DFT results

NpPuO4 (R-3m)
functional: r²SCAN+U
other spins edge below the valence band top: 1.64 eV
other spins edge above the conduction band bottom: 0.89 eV